Calculated properties

| crystal | symmetry | case | expt. | theory | remark | result |
|---|---|---|---|---|---|---|
| CGeHfZr | P-6m2, hexagonal | Nb incorporated on the Zr sublattice (Nb(Zr)), 1 out of 8 | - | r²SCAN+SOC | - | mean density of states in a window of roughly ±0.4 eV centred on EF 0.365 states/eV per atom |
| GeH2S | Cm, monoclinic | neutral H monovacancy (V(H)) (site 1 of 2), 36-atom simulation cell, with respect to the elemental phases | - | hybrid DFT (HSE06) | doubtful: it includes the strain energy of another functional's geometry | formation energy 1.14 eV |
| Cd3O8Sn2Zn | Imm2, orthorhombic | Sb incorporated on the Sn sublattice (Sb(Sn)), 1 out of 4 | - | DFT (r2SCAN) | - | a-axis length 6.362 Å; cell length b 6.441 Å; cell parameter along the c axis 9.283 Å; average distance from the dopant site to its 6 nearest neighbors 2.047 Å; relative variation of the volume per atom 1.220 % |
| Al3Pd2Sc3Si | P31m, trigonal | Au incorporated on the Pd sublattice (Au(Pd)), 1 out of 12 | - | r²SCAN+SOC | - | mean density of states in a window of roughly ±0.4 eV centred on EF 0.453 states/eV per atom |
| Ga2HfTi3 | Pmc21, orthorhombic | - | - | hybrid DFT (HSE06) | doubtful: it includes the strain energy of another functional's geometry | E_form -0.36 eV atom⁻¹ |
| GeMoSiTi | Pmm2, orthorhombic | - | - | DFT (r2SCAN) | - | mean density of states in a window of roughly ±0.4 eV centred on EF 0.569 states/eV per atom |
| Pb6Cd2SeTe7 | Pm | neutral Cd-on-Pb antisite (site 6 of 6), 32-atom cell, from the pure elements | - | SevenNet-0 (machine-learned potential) | - | formation energy 0.23 eV |
| Al2Mg3Pd4 | P-3m1, trigonal | - | - | DFT-PBEsol | without LO-TO splitting | top zone-centre optical mode 320 cm⁻¹ |
| BaMoSe3W2 | P21/m, monoclinic | - | - | hybrid DFT (HSE06) | - | mean density of states in a window of roughly ±0.4 eV centred on EF 0.246 states/eV per atom |
| Al3InN4 | R3m, rhombohedral | - | - | DFT (LDA) | doubtful: it includes the strain energy of another functional's geometry | E_form -1.25 eV atom⁻¹ |
| Ca2Cu9Sr | C2/m, monoclinic | Fe incorporated on the Cu sublattice (Fe(Cu)) (site 2 of 3), 1 out of 27 | - | SevenNet-0 (machine-learned potential) | - | substitution energy E_sub 1.17 eV |
| PtZn3 | Pmmn, orthorhombic | - | - | N12 | - | mean density of states in a window of roughly ±0.4 eV centred on EF 0.276 states/eV per atom |
| S3Se4TeZn8 | Pm, monoclinic | Sb incorporated on the S sublattice (Sb(S)) (site 1 of 3), 1 out of 6 | - | r²SCAN+rVV10 | doubtful: the moment doesn't fit the electron count, so bands are partly filled on this k-mesh | calculated largest energy gap near the Fermi level 0.929 eV; calculated HOMO-LUMO gap 0.000 eV |
| TeZn | - | C incorporated on the Zn sublattice (C(Zn)), 1 out of 16 | undoped TeZn (cubic, F-43m): band gap = 2.26 eV (300 K) | DD-RSH-CAM | - | calculated largest energy gap near the Fermi level 2.164 eV; calculated HOMO-LUMO gap 2.164 eV |
| TiTaO4 | P2/c | - | - | optB88-vdW | - | cell volume per atom 11.3 Å³/atom |
| InN6Sc2Y3 | P4mm, tetragonal | neutral Y monovacancy (V(Y)) (site 2 of 3), 48-atom supercell | - | hybrid DFT (HSE06) | doubtful | total spin magnetic moment of the cell 1 Bohr magnetons |